Relaxed structures from a DFT study of S on O's site next to interstitial F in SiO2 (P3221)

They can include metastable forms, forms that only their symmetry keeps from distorting, and reference structures, such as a clean host or a free molecule. Many lattices were held, and may come from another functional. Learned potentials proposed many of the starting structures, and made any amorphous part.

A supercell with the defect (1 F, 47 O, 1 S and 24 Si atoms, charge +1), relaxed in r2SCAN:
73
Lattice="0 -8.5203 -5.416 0 8.5203 -5.416 9.8384 0 -5.416" pbc="T T T"
O 8.071 0.525 -13.936
O 6.211 -1.169 -13.224
O 8.628 2.902 -13.107
Si 9.682 -4.266 -12.673
Si 7.186 -0.007 -12.683
Si 9.435 4.024 -12.306
O 8.77 -3.128 -11.971
O 6.294 1.163 -12.03
O 8.638 5.326 -11.89
O 8.208 -0.572 -11.569
O 5.797 3.679 -11.485
O 3.236 -0.623 -11.43
Si 8.689 -1.939 -10.882
Si 6.271 2.272 -10.854
Si 3.759 -2.029 -10.838
Si 8.672 6.532 -10.77
O 2.774 2.473 -10.279
O 7.649 -5.973 -10.176
O 5.229 -1.8 -10.234
O 7.758 2.464 -10.235
O 2.774 -2.536 -9.664
O 7.707 -2.321 -9.665
O 0.273 1.816 -9.653
O 5.26 1.807 -9.681
F 9.469 -4.111 -9.578
O 7.751 6.053 -9.536
Si 3.774 2.015 -9.094
Si 8.618 -6.577 -9.04
Si 1.314 -2.253 -9.043
Si 6.225 -2.233 -9.043
Si 8.684 1.939 -9.006
Si 6.241 6.267 -9.005
O 3.222 0.639 -8.476
O 5.783 -3.66 -8.425
O 0.741 -3.623 -8.429
O 8.09 0.586 -8.381
O 5.661 4.878 -8.43
O 1.398 -1.137 -7.872
O 3.775 3.144 -7.928
O 8.742 3.101 -7.883
O 3.876 -5.382 -7.824
O 6.201 -1.146 -7.844
Si 2.344 0.027 -7.275
Si 4.735 4.26 -7.257
Si 4.85 -4.241 -7.235
Si 7.168 -0.024 -7.205
O 3.926 -3.072 -6.608
O 1.408 1.143 -6.564
O 3.772 5.397 -6.622
O 1.289 -7.452 -6.546
O 6.266 1.134 -6.549
O 0.852 -4.917 -6.173
O 3.375 -0.53 -6.161
O 8.13 -0.662 -6.07
O 5.648 3.634 -6.082
O 0.662 3.551 -5.814
Si 3.927 -1.892 -5.517
Si 1.287 -6.284 -5.444
Si 6.193 2.272 -5.41
Si 1.311 2.145 -5.303
O 0.344 -1.644 -4.856
O 5.372 -1.707 -4.844
O 0.337 6.767 -4.826
O 2.759 2.482 -4.71
O 2.898 -2.267 -4.308
O 0.323 1.58 -4.161
O 5.225 1.759 -4.224
Si 1.436 -1.989 -3.758
Si 3.787 2.01 -3.554
S 0.934 -4.062 -3.196
O 3.247 0.633 -2.908
O 1.383 -1.137 -2.425
Si 2.319 0.011 -1.748

A supercell with the defect (1 F, 47 O, 1 S and 24 Si atoms, charge +1), relaxed in HSE06:
73
Lattice="0 -8.5203 -5.416 0 8.5203 -5.416 9.8384 0 -5.416" pbc="T T T"
O 8.075 0.534 -13.927
O 6.219 -1.164 -13.231
O 8.633 2.91 -13.111
Si 9.686 -4.265 -12.675
Si 7.191 -0.007 -12.683
Si 9.442 4.024 -12.311
O 8.783 -3.128 -11.97
O 6.3 1.154 -12.023
O 8.654 5.323 -11.884
O 8.208 -0.582 -11.576
O 5.8 3.668 -11.493
O 3.247 -0.637 -11.441
Si 8.686 -1.942 -10.885
Si 6.265 2.266 -10.855
Si 3.758 -2.036 -10.836
Si 8.67 6.527 -10.768
O 2.759 2.479 -10.267
O 7.637 -5.975 -10.163
O 5.218 -1.802 -10.219
O 7.743 2.46 -10.227
O 2.763 -2.535 -9.674
O 7.696 -2.327 -9.681
O 0.262 1.821 -9.655
O 5.244 1.807 -9.695
F 9.479 -4.105 -9.58
O 7.736 6.051 -9.55
Si 3.768 2.023 -9.095
Si 8.614 -6.572 -9.036
Si 1.313 -2.249 -9.041
Si 6.226 -2.23 -9.043
Si 8.679 1.949 -9.006
Si 6.236 6.27 -9.005
O 3.221 0.653 -8.466
O 5.793 -3.65 -8.414
O 0.749 -3.615 -8.419
O 8.1 0.6 -8.366
O 5.664 4.887 -8.42
O 1.406 -1.131 -7.879
O 6.218 -1.138 -7.854
O 8.742 3.116 -7.896
O 3.781 3.154 -7.936
O 3.887 -5.373 -7.835
Si 2.349 0.026 -7.275
Si 4.742 4.258 -7.256
Si 4.859 -4.241 -7.236
Si 7.179 -0.024 -7.203
O 3.938 -3.08 -6.602
O 1.415 1.13 -6.55
O 3.782 5.385 -6.609
O 1.297 -7.468 -6.527
O 6.278 1.123 -6.538
O 0.846 -4.935 -6.183
O 3.381 -0.542 -6.173
O 8.138 -0.672 -6.078
O 5.655 3.619 -6.093
O 0.674 3.543 -5.833
Si 3.921 -1.899 -5.519
Si 1.281 -6.29 -5.441
Si 6.191 2.264 -5.409
Si 1.309 2.142 -5.303
O 5.354 -1.708 -4.83
O 0.328 -1.637 -4.844
O 0.325 6.768 -4.811
O 2.748 2.482 -4.699
O 2.878 -2.274 -4.328
O 0.31 1.59 -4.169
O 5.211 1.758 -4.236
Si 1.429 -1.982 -3.761
Si 3.784 2.016 -3.555
S 0.925 -4.054 -3.202
O 3.248 0.647 -2.896
O 1.396 -1.134 -2.431
Si 2.327 0.009 -1.745

A supercell with the defect (1 F, 47 O, 1 S and 24 Si atoms, charge +1), relaxed in PBEsol:
73
Lattice="0 -8.5203 -5.416 0 8.5203 -5.416 9.8384 0 -5.416" pbc="T T T"
O 8.068 0.512 -13.954
O 6.209 -1.185 -13.205
O 8.614 2.893 -13.095
Si 9.674 -4.263 -12.671
Si 7.188 -0.005 -12.681
Si 9.441 4.027 -12.313
O 8.75 -3.118 -11.982
O 6.282 1.172 -12.037
O 8.64 5.347 -11.918
O 8.223 -0.546 -11.555
O 5.8 3.702 -11.473
O 3.223 -0.594 -11.404
Si 8.696 -1.931 -10.877
Si 6.28 2.284 -10.851
Si 3.757 -2.015 -10.839
Si 8.68 6.542 -10.775
O 5.242 -1.78 -10.251
O 2.794 2.467 -10.301
O 7.66 -5.961 -10.195
O 7.782 2.485 -10.248
O 2.791 -2.55 -9.651
O 5.283 1.81 -9.658
F 9.444 -4.111 -9.574
O 7.718 -2.315 -9.647
O 0.287 1.811 -9.642
O 7.771 6.038 -9.53
Si 3.779 2.01 -9.093
Si 8.617 -6.577 -9.044
Si 1.317 -2.257 -9.045
Si 6.22 -2.235 -9.042
Si 8.689 1.936 -9.005
Si 6.251 6.258 -9.004
O 0.73 -3.639 -8.45
O 3.233 0.619 -8.479
O 5.772 -3.679 -8.448
O 8.079 0.568 -8.405
O 5.666 4.856 -8.442
O 1.387 -1.149 -7.855
O 8.73 3.083 -7.856
O 3.739 3.15 -7.924
O 3.861 -5.402 -7.802
O 6.177 -1.159 -7.823
Si 2.34 0.025 -7.269
Si 4.72 4.267 -7.259
Si 4.842 -4.243 -7.238
Si 7.156 -0.022 -7.208
O 1.259 -7.437 -6.573
O 3.91 -3.063 -6.623
O 6.244 1.15 -6.571
O 1.392 1.157 -6.583
O 3.755 5.423 -6.644
O 0.864 -4.887 -6.159
O 8.129 -0.636 -6.059
O 3.365 -0.514 -6.129
O 5.626 3.65 -6.062
O 0.674 3.575 -5.803
Si 3.931 -1.893 -5.51
Si 1.291 -6.276 -5.449
Si 6.188 2.276 -5.41
Si 1.318 2.152 -5.304
O 5.392 -1.699 -4.853
O 0.365 -1.645 -4.865
O 0.356 6.788 -4.841
O 2.782 2.492 -4.727
O 2.922 -2.298 -4.282
O 5.245 1.739 -4.203
O 0.341 1.574 -4.147
Si 1.444 -2.015 -3.747
Si 3.79 1.997 -3.552
S 0.94 -4.102 -3.22
O 3.234 0.605 -2.929
O 1.365 -1.168 -2.399
Si 2.301 0.008 -1.749

A supercell with the defect (1 F, 47 O, 1 S and 24 Si atoms, charge +1), relaxed in RPBE:
73
Lattice="0 -8.5203 -5.416 0 8.5203 -5.416 9.8384 0 -5.416" pbc="T T T"
O 8.078 0.491 -13.957
O 6.194 -1.191 -13.201
O 8.616 2.88 -13.087
Si 9.671 -4.263 -12.672
Si 7.178 -0.006 -12.681
Si 9.433 4.032 -12.308
O 6.263 1.181 -12.052
O 8.741 -3.108 -11.989
O 8.62 5.357 -11.937
O 8.212 -0.529 -11.538
O 3.238 -0.583 -11.406
O 5.775 3.709 -11.45
Si 8.696 -1.922 -10.873
Si 3.76 -2.016 -10.841
Si 6.273 2.281 -10.848
Si 8.677 6.551 -10.781
O 5.255 -1.783 -10.263
O 2.816 2.479 -10.303
O 7.783 2.495 -10.252
O 7.683 -5.97 -10.205
F 9.46 -4.116 -9.567
O 2.799 -2.55 -9.64
O 7.729 -2.317 -9.63
O 0.311 1.788 -9.637
O 5.296 1.774 -9.645
O 7.777 6.03 -9.529
Si 3.787 1.991 -9.085
Si 8.633 -6.592 -9.043
Si 1.313 -2.26 -9.047
Si 6.221 -2.24 -9.039
Si 8.689 1.936 -9.003
Si 6.249 6.253 -9.008
O 0.725 -3.654 -8.468
O 3.221 0.592 -8.494
O 5.663 4.841 -8.454
O 5.774 -3.691 -8.444
O 8.086 0.553 -8.419
O 3.752 3.116 -7.894
O 3.841 -5.407 -7.801
O 1.36 -1.157 -7.842
O 6.16 -1.157 -7.819
O 8.71 3.079 -7.84
Si 2.321 0.024 -7.269
Si 4.724 4.261 -7.252
Si 4.824 -4.244 -7.233
Si 7.149 -0.015 -7.214
O 1.264 -7.428 -6.585
O 3.88 -3.057 -6.633
O 1.37 1.172 -6.597
O 6.231 1.17 -6.595
O 3.737 5.416 -6.649
O 0.882 -4.877 -6.166
O 8.125 -0.615 -6.051
O 3.35 -0.498 -6.114
O 5.649 3.681 -6.044
O 0.674 3.601 -5.79
Si 1.307 -6.272 -5.451
Si 3.923 -1.887 -5.51
Si 6.2 2.285 -5.413
Si 1.32 2.166 -5.308
O 5.396 -1.694 -4.865
O 0.377 -1.628 -4.874
O 0.362 6.796 -4.855
O 2.798 2.501 -4.75
O 2.931 -2.303 -4.265
O 5.261 1.737 -4.2
O 0.352 1.582 -4.138
Si 1.445 -2.008 -3.743
Si 3.795 1.993 -3.562
S 0.957 -4.092 -3.192
O 3.241 0.588 -2.951
O 1.349 -1.168 -2.387
Si 2.307 0.009 -1.754
